## Co(0001) with adsorbed SiC(CH₃)(NCH₃)₂
r2SCAN+rVV10//rev-vdW-DF2 results
remark: the same calculation in rev-vdW-DF2 missed its lab check; some starts fell apart, so it may be short-lived
formation energy relative to CH₄(g), NH₃(g), SiH₄(g) and H₂(g): 4.14 eV

## Mo(110) with adsorbed CH₃CH₂CH₂CH₂
rev-vdW-DF2 results
remark: this method missed its lab check
E_f (vs. CH₄(g), H₂(g)): 1.42 eV

## Ru(cyclo[CH₂CHCHCHCHCH]) adsorbed on Ru(101̄1)
optB88-vdW//rev-vdW-DF2 results
remark: the same calculation in rev-vdW-DF2 missed its lab check
formation energy relative to Ru(s), CH₄(g) and H₂(g): 4.89 eV

## Rh(111) with adsorbed CH₂CHCHC
optB88-vdW//rev-vdW-DF2 results
remark: the same calculation in rev-vdW-DF2 missed its lab check
E_f (vs. CH₄(g), H₂(g)): 3.30 eV

## the Cu adatom on fcc Cu(210), ideal cut
DFT (PBEsol) results
remark: not checked against measurements; this ideal face wouldn't be stable in equilibrium
formation energy E_f, bulk reference: 0.01 eV

## O interstitial in amorphous Ga-Zn-O (Ga:Zn = 1:5), site geometry at q = 0: peroxide, O(1)–Zn 1.90, 1.97 Å, O(2)–Zn 2.07, 2.08 Å, E_F = E_C, ½O₂ reference
DD-PBE0 results
remark: a learned potential made the glass; not checked against measurements, and a related check on crystals missed; one site in one model
E_form, charge state 0: 0.82 eV
E_form, charge state -2: -2.34 eV

## SiClI adsorbed on Si-terminated CoSi2(111)
r2SCAN+rVV10//rev-vdW-DF2 results
remark: the same calculation in rev-vdW-DF2 missed its lab check
formation energy relative to HCl(g), SiH₄(g), HI(g) and H₂(g): -2.68 eV

## Rh(acac) adsorbed on Si-terminated MnP-type RhSi(011) (axes b < a < c), acac: acetylacetonate
rev-vdW-DF2 results
remark: this method missed its lab check
E_form using solid Rh and CH₄, H₂O and H₂ gases as references: 3.57 eV

## Cl dopant at the O site of amorphous In-Zn-O with cation ratio In:Zn = 2:1, for E_F at the conduction band minimum and ½Cl₂ and ½O₂ reservoirs, at the oxygen site formerly bound to zinc at 2.07 and 2.10 Å and indium at 2.17 and 2.32 Å
r2SCAN meta-GGA results
remark: a learned potential made the glass; not checked against measurements; one site in one model
E_form, charge state +1: 0.34 eV

## vacant O site near the boundary between non-crystalline SiO₂ and non-crystalline InGaZnO₄, depth 4.3 Å from interface 2 into amorphous InGaZnO₄, site bonded to 4 Zn, E_F at VBM(a-InGaZnO₄), relative to gas-phase O₂ molecules
HISS results
remark: one site in one model; includes a wider rearrangement of the stack; not checked against measurements
E_form(q = 0): 4.09 eV

## Ni(111) with adsorbed CH₃NC(CH₃)(O)NCH₃
r2SCAN+rVV10//rev-vdW-DF2 results
remark: the same calculation in rev-vdW-DF2 missed its lab check
formation energy relative to CH₄(g), NH₃(g), H₂O(g) and H₂(g): 4.62 eV

## interstitial fluorine in amorphous indium gallium zinc oxide (In:Ga:Zn = 4:2:3), fluoride site at q = -1, bond lengths F–In 2.23 and 2.25 Å, F–Zn 2.49 Å, E_F at the CBM, relative to ½F₂
HISS results
remark: a learned potential made the glass; not checked against measurements; one site in one model
E_form, charge state -1: -3.06 eV

## nitrogen substituting for oxygen in amorphous InGaZnO₄ with a low density of 4.75 g/cm³, threefold O site in the pristine host with Ga at 1.84 Å and In at 2.04 and 2.11 Å, E_F = E_C, ½N₂ and ½O₂ as references
r2SCAN meta-GGA results
remark: a learned potential made the glass; not checked against measurements, and a related check on crystals missed; one site in one model
E_form, charge state -1: 4.37 eV

## NH on Al-terminated γ-TiAl(110)
RPBE//rev-vdW-DF2 results
remark: the same calculation in rev-vdW-DF2 missed its lab check
E_f (vs. NH₃(g), H₂(g)): -0.51 eV

## V_O+2H complex in a-InGaO (In:Ga = 2:1), averaged across sites, E_F at the CBM, relative to half the O₂ and half the H₂ energies
HSE06 hybrid DFT results
remark: a learned potential made the glass; not checked against measurements
E_form, charge state +2: 2.27 eV
E_form, charge state 0: 4.05 eV

## SiH₃ on Si-terminated tetragonal MoSi₂(112) with 12.1 preadsorbed O atoms per nm², surface cell area 1.24 nm²
optB88-vdW//rev-vdW-DF2 results
remark: the same calculation in rev-vdW-DF2 missed its lab check on clean surfaces; the surface itself rearranges; the layer has a lower arrangement that the search missed; may include a further rebuilding of the surface
E_f (vs. SiH₄(g), H₂(g)): -0.03 eV
change in adsorption energy relative to the clean surface (positive = weaker binding): 0.77 eV

## Pt(111) with adsorbed CH₃CH₂C
RPBE//rev-vdW-DF2 results
remark: the same calculation in rev-vdW-DF2 missed its lab check
E_f (vs. CH₄(g), H₂(g)): 2.30 eV

## one added water molecule (whole or as two hydroxyls) in amorphous In-Zn oxide (In:Zn = 1:5), at a site beside a void where it rests at charge 0 as two hydroxyls, with O bonded to Zn at 1.97 Å, Zn at 2.07 Å, Zn at 2.10 Å, and O bonded to Zn at 1.94 Å, Zn at 2.01 Å, In at 2.21 Å, Fermi level at the conduction band minimum, against water vapour
r2SCAN meta-GGA results
remark: a learned potential made the glass; not checked against measurements, and a related check on crystals missed; without dispersion; one site in one model
E_form, charge state 0: -1.38 eV

## O interstitial in amorphous Ga-Zn-O (Ga:Zn = 5:1), at a site where it rests at charge 0 as a peroxide ion, with O bonded to Zn at 2.05 Å, Ga at 2.11 Å, Ga at 2.34 Å, and O bonded to Ga at 1.83 Å, Fermi level at the conduction band minimum, against ½O2
DD-PBE0 results
remark: a learned potential made the glass; not checked against measurements, and a related check on crystals missed; a single hole may be bound too weakly; one site in one model
E_form, charge state -1: -0.70 eV

## Cp adsorbed on Ir(111)
r2SCAN+rVV10//rev-vdW-DF2 results
remark: the same calculation in rev-vdW-DF2 missed its lab check
E_f (vs. CH₄(g), H₂(g)): 4.05 eV

## SiF(ads) on CoSi(100) with Co/Si termination
RPBE//rev-vdW-DF2 results
remark: the same calculation in rev-vdW-DF2 missed its lab check
formation energy taking HF(g), SiH₄(g) and H₂(g) as reference states: -1.05 eV

## CHC adsorbed on Si-terminated PtSi(011) (axes b < a < c)
rev-vdW-DF2 results
remark: this method missed its lab check
E_f (vs. CH₄(g), H₂(g)): 3.52 eV

## vacant O site near the boundary between non-crystalline Al₂O₃ and non-crystalline SiO₂, depth 1.2 Å from interface 1 into amorphous Al₂O₃, site bonded to 3 Al, E_F at VBM(a-Al₂O₃), relative to gas-phase O₂ molecules
r2SCAN meta-GGA results
remark: one site in one model; not checked against measurements
E_form(q = +1): 4.22 eV
E_form(q = 0): 6.85 eV

## near-interfacial interstitial H in a stack of nitrided SiO₂ on the polar faces of 4H-SiC, 1.2 Å into the amorphous SiO2 from interface 2, the C face, (000-1), of 4H-SiC against nitrided SiO2, bonded to 1 N at charge +1, bonded to 1 O at charge -1, Fermi level at the VBM of 4H-SiC, against H2 molecules
r2SCAN meta-GGA results
remark: one site in one model; its depth differs with its charge; not checked against measurements
E_form(q = +1): -1.16 eV

## COH on a NiSi(010) surface terminated by both Ni and Si atoms (indexed with b < a < c)
RPBE//rev-vdW-DF2 results
remark: the same calculation in rev-vdW-DF2 missed its lab check
formation energy taking CH₄(g), H₂O(g) and H₂(g) as reference states: 2.35 eV

## an N vacancy near the interface of Si4O5N2 on Si(001), 0.6 Å into the Si from interface 1, at a site bonded to 3 Si, Fermi level at the VBM of Si, against N2 molecules
HSE06 hybrid DFT results
remark: one site in one model; not checked against measurements
E_form(q = +1): 2.72 eV
E_form(q = -1): 3.21 eV

## CH₃NH adsorbate on RuAl(100), Al-terminated
optB88-vdW//rev-vdW-DF2 results
remark: the same calculation in rev-vdW-DF2 missed its lab check
formation energy taking CH₄(g), NH₃(g) and H₂(g) as reference states: -0.25 eV

## an interstitial N2 molecule in amorphous In-Zn oxide (In:Zn = 1:1), at a site beside a void where it rests at charge 0 as an N2 molecule, with N bonded to no metal, and N bonded to Zn at 2.49 Å, Fermi level at the conduction band minimum, against N2 gas
HISS results
remark: a learned potential made the glass; not checked against measurements; without dispersion; one site in one model
E_form, charge state 0: 0.94 eV

## Al(CH3CH(CH2)CH3)3F adsorbed on Al-terminated Al3Ti(110)
RPBE//rev-vdW-DF2 results
remark: the same calculation in rev-vdW-DF2 missed its lab check
E_form using solid Al and CH₄, HF and H₂ gases as references: 8.33 eV

## Si-terminated NbSi₂(101̄2) slab with adsorbed cyclo[CCHCHCHCH]
RPBE//rev-vdW-DF2 results
remark: the same calculation in rev-vdW-DF2 missed its lab check; the surface itself rearranges
E_f (vs. CH₄(g), H₂(g)): 6.61 eV

## CH₂N on CsCl-structured RuSi(110), mixed Ru/Si termination
optB88-vdW//rev-vdW-DF2 results
remark: the same calculation in rev-vdW-DF2 missed its lab check
formation energy taking CH₄(g), NH₃(g) and H₂(g) as reference states: 1.03 eV

## TiCl₂ adsorbed on the Si-terminated TiSi(210) surface (b < c < a)
RPBE//rev-vdW-DF2 results
remark: the same calculation in rev-vdW-DF2 missed its lab check
formation energy relative to Ti(s), HCl(g) and H₂(g): -3.22 eV